Task: estimate the PBEsol ΔSCF on r2SCAN+rVV10 geometries result for a surface Hf atom (bonded to 6 O, and to N of the adsorbate; 3.0 Å below the adsorbate-free surface's top heavy atom) beside the adsorbed product of the step O-H* + ZrCp(NMe2)3 → O-Zr(C5H5)(NMe2)2* + HNMe2 on amorphous HfO<sub>2</sub> surface with OH at an areal density of 6.7 nm⁻² (0.84 nm⁻² coverage) (remark: its lab check passed, but had no case like this; one small patch, and a learned potential made the glass; the product may have lower forms; less sure for a transition metal in a compound).
Answer: core-level Hf 4f7/2 binding-energy shift (relative to the substrate's own line) 0.34 eV